First-principles data

compound & space group & system & functional & remark & result \\
\hline
gas-phase dissociative electron attachment e⁻ + AlMe(vinyl) → Al(vinyl) + CH3⁻ & - & - & ωB97M-V//ωB97X-D3(BJ) & not checked against measurements & thermochemical threshold energy at 0 K 1.69 eV \\
surface reaction Mo(OH)Cl₄* + H* ⟶ MoCl₄* + H₂O* on the Mo(321) slab & - & - & optB88-vdW//rev-vdW-DF2 & this method puts whole depositions too far uphill & reaction energy (each species adsorbed separately) 0.86 eV \\
third transition state in the aqueous cleavage of the Si-N bond of Si(NH2)F2-N(SiH3)2 (a cluster model of silicon nitride) by water & - & 3 further explicit waters, in pure water, associative path; at this point: Si-O forms & B3LYP-D4/C-PCM & - & Si-N distance (bond to the leaving group) 1.745 Å; magnitude of the imaginary frequency 59 cm-1; Si-O distance (forming bond) 2.978 Å; angle between the forming bond and the bond to the leaving group 174 degrees \\
SiH₂Cl(a) → SiHCl(a) + H(a) on the Si-terminated (112) face of the tetragonal polymorph of WSi₂ & - & - & r2SCAN+rVV10//rev-vdW-DF2 & not checked against measurements & reaction energy (each species adsorbed separately) -0.52 eV \\
Ba-doped m-ZrO₂ (P21/c), 3.12 cat% Ba, with 1.56% compensating O vacancies & - & Zr₃₁BaO₆₃ SQS supercell, one configuration, matched to the polar phase's (111) plane at +3% biaxial strain, own lowest-energy orientation & DFT (PBEsol) & not checked against measurements & mean static permittivity (at fixed strain) 22.5; static permittivity normal to the film (at fixed strain, with its long axis at about 55° to the film's normal, its twofold axis at about 55° to the film's normal and the normal within its obtuse angle) 23.0; mean optical permittivity 5.41; lowest principal static permittivity (at fixed strain) 18.4; middle principal static permittivity (at fixed strain) 23.7; highest principal static permittivity (at fixed strain) 25.4 \\
the reaction TaI* + H* → Ta* + HI* on Al-terminated Al3Ta(110) & - & - & harmonic transition-state theory on r2SCAN+rVV10//rev-vdW-DF2 & the same calculation in rev-vdW-DF2 missed its lab check on barriers & log10 of the backward rate constant in s⁻¹ (300 °C, per site at unit coverages) 12.8 \\
SrIr2B2 & Fddd & r2SCAN structure, axes a < b < c & r2SCAN + Boltzmann transport with a constant mean free path & not checked against measurements & transverse orbital magnetoresistance Δρ/ρ (averaged over three axes, with field times mean free path at 100 T nm) 1.9 %; transverse orbital magnetoresistance Δρ/ρ (averaged over three axes, with field times mean free path at 1000 T nm) 59 %; longitudinal orbital magnetoresistance Δρ/ρ (averaged over three axes, with field times mean free path at 100 T nm) 0.80 %; longitudinal orbital magnetoresistance Δρ/ρ (averaged over three axes, with field times mean free path at 1000 T nm) 14 % \\
the gas-phase dissociative electron attachment e⁻ + MoCl3(PMe3) → MoCl2(PMe3) + Cl⁻ & - & - & PBE0-D3(BJ)//ωB97X-D3(BJ) & not checked against measurements; a ground state's spin is unsure & thermochemical threshold energy at 0 K 0.09 eV \\